Compound; Symmetry; Theory; Energy relative to the rock-salt phase [meV/atom]
zinc-blende mercuric oxide; -; DFT (LDA); 33.18
bismuth monotelluride (BiTe); P4/mmm; GFN1-xTB (tight binding); -37.18